Calculated properties

According to r2SCAN, Ga2Al3P2Sb3 (space group R3m, rhombohedral) has a formation energy from the elements of -0.3 eV per atom.